Calculated properties

According to DFT-HSE06, Zr on Al's site in wurtzite AlN (P63mc) (remark: less sure for a partly filled d or f shell; the host's gap may be too narrow; this method missed its lab check) has an ε(1+/0) − Ev of 4.57 eV, a donor ionization energy (1+/0) of 1.02 eV, an acceptor ionization energy (0/1-) of 5.21 eV and an Ec − ε(0/1-) of 0.39 eV.

According to r2SCAN+rVV10 on r2SCAN geometries, an Rh atom inserted into amorphous Al2O3 (mean over cells' lowest sites) (remark: not checked against measurements; a learned potential made the glass) has an ε(3+/2+) − Ev of 0.57 eV, an ε(2+/1+) − Ev of 1.44 eV, an ε(1+/0) − Ev of 2.51 eV and an acceptor ionization energy (0/1-) of 2.91 eV.

According to r2SCAN+rVV10 with spin–orbit coupling, Te_W in free-standing monolayer 2H-WTe2 (remark: such values missed their lab check) has an ε(1-/2-) − Ev of 1.10 eV, an Ec − ε(1-/2-) of -0.25 eV and a CTL (-1/-2) w.r.t. vacuum of -3.49 eV.

At the DD-r2SCAN level, a missing Ge atom in zinc-blende Si0.5Ge0.5 (an ordered alloy, net spin 2 μB at charge -2 and 1 μB at charge -3) (remark: the same atoms are lower as another defect; the spin is unsure; it has rearranged away from the named sites) shows an ε(2-/3-) − Ev of 0.42 eV and an Ec − ε(2-/3-) of 0.68 eV.

According to r2SCAN+rVV10 with HSE06 band edges, Mn on Ga's site in zinc-blende GaSb (F-43m) (remark: an unsure finite-size correction; spin-orbit coupling matters here, and is left out; less sure for a partly filled d or f shell; this method missed its lab check) has an acceptor ionization energy (0/1-) of 0.12 eV and an Ec − ε(0/1-) of 0.76 eV.

At the rev-vdW-DF2 level, N_S in free-standing monolayer 2H-MoS2 (remark: such values missed their lab check) shows an ε(1+/0) − Ev of -0.10 eV, a donor ionization energy (1+/0) of 1.83 eV, a CTL (+1/0) w.r.t. vacuum of -6.26 eV, an acceptor ionization energy (0/1-) of 0.88 eV, an Ec − ε(0/1-) of 0.85 eV and a CTL (0/-1) w.r.t. vacuum of -5.28 eV.

According to DFT-HSE06, a Rh dopant on a Ga site in beta-gallia (C2/m) (on the 4i site with 6 O neighbours at a mean 2.00 Å) (remark: less sure for a partly filled d or f shell; the host's gap may be too narrow) has an ε(1+/0) − Ev of 1.53 eV and a donor ionization energy (1+/0) of 2.69 eV.

According to G0W0@r2SCAN + r2SCAN relaxation energies, interstitial W in cubic SrTiO3 (Pm-3m) (remark: a lower state may be missing; spin-orbit coupling matters here, and is left out; less sure for a partly filled d or f shell; an unsure finite-size correction; the host's gap is unsure; not converged with the cell's size; not checked against measurements) has an ε(6+/5+) − Ev of 2.02 eV.

At the DFT-r2SCAN level, a nitrogen–silicon divacancy in β-silicon nitride (on the N site with 3 Si neighbours at a mean 1.74 Å, net spin 1 μB at charge 0 and 0 μB at charge -1, in a metastable form at charge 0) (remark: this method missed its lab check) shows an acceptor ionization energy (0/1-) of 0.65 eV and an Ec − ε(0/1-) of 4.34 eV.

According to DD-RSH-CAM, P on O's site in HfZrO4 (P21) (an ordered alloy, on the 2a site with 2 Zr + 1 Hf + 1 O neighbours at a mean 2.21 Å) (remark: an unsure finite-size correction; this method missed its lab check) has an ε(5+/3+) − Ev of 3.43 eV and an Ec − ε(5+/3+) of 3.31 eV.

According to DFT-HSE06, interstitial B in monoclinic HfO2 (P21/c) (in its lowest form at each charge) (remark: not checked against measurements) has an ε(1+/1-) − Ev of 4.89 eV, a pressure coefficient of the energy separation from the VBM up to the (+1/-1) level of -3 meV/GPa and a d[EC − ε(+1/-1)]/dP of 4 meV/GPa.

At the r2SCAN with HSE06 band edges level, Si on O's site in hexagonal La2O3 (P-3m1) (on the 2d site with 4 La + 3 O neighbours at a mean 2.60 Å) (remark: r2SCAN misplaces the host's 4f levels; the host's gap may be too narrow) shows an ε(4+/0) − Ev of 3.74 eV, an Ec − ε(4+/0) of 1.54 eV, an ε(0/2-) − Ev of 3.96 eV and an Ec − ε(0/2-) of 1.32 eV.